When P incorporated on the Te sublattice in a sheet of WTe$_{2}$ (tungsten ditelluride) (site fraction 1/24) is calculated with SevenNet-l3i5 (machine-learned potential), the substitution energy is -0.49 eV.
When a neutral missing Al atom in rhombohedral AlInO$_{3}$ in R3c, No. 161 (40 atoms per supercell, pure elements as reference) is calculated with MACE-MPA-0 (machine-learned potential), the energy of formation is 10.34 eV.
When the (110) surface of TiTaNbC3 in I4mm (6.7 Å film) is calculated with LDA, the N(E) within ~0.2 eV of E$_{F}$ is 0.241 states/eV per atom.
When Nb substituting for Zr in ZrSeF2 in P4/mmm (1 in 8) is calculated with HSE06, the calculated electronic gap between occupied and empty levels is 0.920 eV, the cell spin magnetic moment is 1 Bohr magnetons and the maximum spin magnetic moment on a single atom is 0.618 Bohr magnetons.
When Zr substituting for Ti in HfTiSi2 in Pmc21 (25% Zr) is calculated with GGA-PBE, the lattice constant a is 3.743 Å, the b-axis lattice constant is 5.182 Å, the lattice parameter c is 6.802 Å, the mean distance between the dopant and its 7 nearest neighbours is 2.759 Å and the lattice volume change on a per-atom basis is 2.084 %.
When B1 zirconium nitride is calculated with GGA-PBEsol, the E$_{f}$ is -1.97 eV/atom. Measurements on ZrN (Fm-3m) find a formation enthalpy of -365.3 kJ/mol (298.15 K).
We ran LDA on orthorhombic Nb$_{2}$Ta$_{3}$C$_{5}$ in Immm, No. 71 (remark: doubtful: it includes the strain energy of another functional's geometry) and found that its E$_{f}$ is -0.66 eV/atom.
When a neutral Cd-on-Na antisite in NaCdSb in Pnma (24-atom cell, from the pure elements) is calculated with r²SCAN, the energy of formation is 1.75 eV.
We ran r²SCAN on the orthorhombic ZrCaSi$_{2}$ (010) surface in Amm2, No. 38 (thickness t = 4.1 Å) (remark: doubtful: it includes the strain energy of another functional's geometry) and found that its γ$_{surf}$ is 1.54 J m-2.
When the monoclinic Mn$_{2}$SiGe (100) surface in P2$_{1}$, No. 4 (thickness t = 9.3 Å) is calculated with PET-OMat-S (machine-learned potential), the γ$_{surf}$ is 1.45 J m-2.
We ran PBE+D3(BJ) on rhombohedral Ga$_{2}$TeSe in R3m, No. 160 and found that its E$_{f}$ is -0.42 eV/atom.
We ran LDA on a slab cut parallel to the (110) plane of GaN (gallium nitride) (slab thickness of about 8 Å) and found that its ionization energy is 6.02 eV.
When the orthorhombic MoW$_{2}$Ta$_{2}$ (010) surface in Fmm2, No. 42 (thickness t = 9.1 Å) is calculated with GGA-PBE (remark: doubtful: it includes the strain energy of another functional's geometry), the γ$_{surf}$ is 2.78 J m-2.
We ran AM05 on N incorporated on the O sublattice in ZnO (zinc oxide) (N doping level: 25%) and found that its calculated widest band gap in the vicinity of the Fermi level is 0.329 eV and its calculated electronic gap between occupied and empty levels is 0.000 eV. Experiment gives undoped ZnO (hexagonal, P63mc) a band gap of 3.3 eV.
When the orthorhombic zinc germanium nitride (010) surface (thickness t = 9.6 Å) is calculated with GGA-PBEsol, the γ$_{surf}$ is 1.80 J m-2.
When Ta incorporated on the Hf sublattice in rhombohedral Hf$_{2}$CO in R-3m, No. 166 (site fraction 1/14) is calculated with GGA-PBEsol, the lattice constant a is 3.219 Å, the lattice parameter c is 15.81 Å, the mean distance between the dopant and its 6 nearest neighbours is 2.272 Å and the lattice volume change on a per-atom basis is -0.553 %.